{"formula": "monoclinic MgZn2O3", "sg": "Cm, No. 8", "case": "Al-on-Zn substitution (site 1 of 4), site fraction 1/12", "xc": "PBEsol", "ΔE_sub [eV]": -2.71}